With rev-vdW-DF2, we obtain for an ordered monolayer of the phosphonic acid C10H6F17O3P (R-PO(OH)2 → RPO3H* + ½ H2, R = 1H,1H,2H,2H-perfluorodecyl) on bare Ir(111) (3.14 molecules per nm², 2 per cell) (remark: this kind of calculation missed its lab check) a film thickness from the topmost atom of the uncoated substrate to the topmost atom of the monolayer, ignoring hydrogen of 13.5 Å. Calculations on an ordered monolayer of the carboxylic acid C7H5F9O2 (R-COOH → RCOO* + H*, R = 1H,1H,2H,2H-perfluorohexyl, H* on a surface anion) on rutile TiO<sub>2</sub>, clean (110) surface (3.49 molecules per square nanometre, with 2 in the computational cell) with rev-vdW-DF2 (remark: this kind of calculation missed its lab check; sensitive to the slab's thickness; protons moved, so the layer isn't quite the equation's product) yield a film thickness from the topmost atom of the uncoated substrate to the topmost atom of the monolayer, ignoring hydrogen of 9.3 Å. Calculations on an ordered monolayer of the alkyne C12H5F17 (R-C≡CH → RCC* + ½ H2, R = 1H,1H,2H,2H-perfluorodecyl) on bare Ru(0001) surface (2.27 molecules per square nanometre, with 1 in the computational cell) with rev-vdW-DF2 (remark: this kind of calculation missed its lab check) yield a film thickness from the topmost atom of the uncoated substrate to the topmost atom of the monolayer, ignoring hydrogen of 11.3 Å. With rev-vdW-DF2, we obtain for an ordered monolayer of the carboxylic acid C7HF5O2 (R-COOH → RCOO* + ½ H2, R = pentafluorophenyl) on bare Rh(111) surface (2.68 molecules per square nanometre, with 1 in the computational cell) (remark: this kind of calculation missed its lab check) a film thickness from the topmost atom of the uncoated substrate to the topmost atom of the monolayer, ignoring hydrogen of 8.4 Å. With rev-vdW-DF2, we obtain for an ordered monolayer of the silanetriol C8H20O3Si (O-H* + R-Si(OH)3 → O-Si(OH)2R* + H2O, R = octyl) on hydroxylated monoclinic-phase HfO<sub>2</sub> (-111) bearing 2.3/nm² terminal OH and 2.3/nm² bridging OH (2.29 molecules per square nanometre, with 1 in the computational cell) (remark: this kind of calculation missed its lab check; the silanes aren't cross-linked; protons moved, so the layer isn't quite the equation's product; includes a rearrangement of the surface) a film thickness from the topmost atom of the uncoated substrate to the topmost atom of the monolayer, ignoring hydrogen of 5.1 Å. With rev-vdW-DF2, we obtain for an ordered monolayer of the amine C6H7N (R-NH2 → RNH2*, R = phenyl) on bare Ti(0001) surface (3.37 molecules per square nanometre, with 1 in the computational cell) (remark: this kind of calculation missed its lab check; r2SCAN+rVV10's magnetism here may be an artefact; a ring has leant over, and binds through its carbons; without spin, though the layer may be magnetic) a film thickness from the topmost atom of the uncoated substrate to the topmost atom of the monolayer, ignoring hydrogen of 3.2 Å. With rev-vdW-DF2, we obtain for an ordered monolayer of the amine C10H6F17N (R-NH2 → RNH2*, R = 1H,1H,2H,2H-perfluorodecyl) on bare Al(111) surface (2.9 molecules per square nanometre, with 1 in the computational cell) (remark: this kind of calculation missed its lab check) a film thickness from the topmost atom of the uncoated substrate to the topmost atom of the monolayer, ignoring hydrogen of 11.8 Å. With rev-vdW-DF2, we obtain for an ordered monolayer of the carboxylic acid C13H26O2 (R-COOH → RCOO* + H*, R = dodecyl, H* on a surface anion) on adsorbate-free wurtzite-structure ZnO(10-10) (3.98 molecules per square nanometre, with 2 in the computational cell) (remark: this kind of calculation missed its lab check) a film thickness from the topmost atom of the uncoated substrate to the topmost atom of the monolayer, ignoring hydrogen of 13.5 Å. With rev-vdW-DF2, we obtain for an ordered monolayer of the amine C18H39N (R-NH2 → RNH2*, R = octadecyl) on bare Ni(111) surface (3.85 molecules per square nanometre, with 1 in the computational cell) (remark: this kind of calculation missed its lab check) a film thickness from the topmost atom of the uncoated substrate to the topmost atom of the monolayer, ignoring hydrogen of 17.5 Å. With rev-vdW-DF2, we obtain for an ordered monolayer of the phosphonic acid C11H26NO3P (R-PO(OH)2 → RPO3H* + ½ H2, R = 11-aminoundecyl) on bare Ta(110) surface (3.72 molecules per square nanometre, with 2 in the computational cell) (remark: this kind of calculation missed its lab check) a film thickness from the topmost atom of the uncoated substrate to the topmost atom of the monolayer, ignoring hydrogen of 13.3 Å. With rev-vdW-DF2, we obtain for an ordered monolayer of the sulfonic acid C12H26O3S (R-SO3H → RSO3* + H*, R = dodecyl, H* on a surface anion) on bare MgO(100) surface (4.55 molecules per square nanometre, with 2 in the computational cell) (remark: this kind of calculation missed its lab check) a film thickness from the topmost atom of the uncoated substrate to the topmost atom of the monolayer, ignoring hydrogen of 15.1 Å. With rev-vdW-DF2, we obtain for an ordered monolayer of the sulfonic acid C10H5F17O3S (R-SO3H → RSO3* + H*, R = 1H,1H,2H,2H-perfluorodecyl, H* on a surface anion) on bare GaN(10-10) surface (2.03 molecules per square nanometre, with 1 in the computational cell) (remark: this kind of calculation missed its lab check) a film thickness from the topmost atom of the uncoated substrate to the topmost atom of the monolayer, ignoring hydrogen of 10.1 Å. Calculations on an ordered monolayer of the carboxylic acid C7H5F9O2 (R-COOH → RCOO* + ½ H2, R = 1H,1H,2H,2H-perfluorohexyl) on bare Mo(110) surface (2.86 molecules per square nanometre, with 1 in the computational cell) with rev-vdW-DF2 (remark: this kind of calculation missed its lab check; a carboxylate has bent over, and binds through its carbon too) yield a film thickness from the topmost atom of the uncoated substrate to the topmost atom of the monolayer, ignoring hydrogen of 8.3 Å. With rev-vdW-DF2, we obtain for an ordered monolayer of the thiol C18H38S (R-SH → RS* + ½ H2, R = octadecyl) on bare CoSi2(111), ending in a Si-Co-Si trilayer (4.1 molecules per square nanometre, with 2 in the computational cell) (remark: this kind of calculation missed its lab check) a film thickness from the topmost atom of the uncoated substrate to the topmost atom of the monolayer, ignoring hydrogen of 18.4 Å.